Simulation summary

Formula, Space group, System, Theory, IP [eV]
CaAl2Si2-type BaCd2As2, P-3m1, "(0001) surface, ending in Cd over As, from the bulk band edges", hybrid DFT (HSE06), 4.43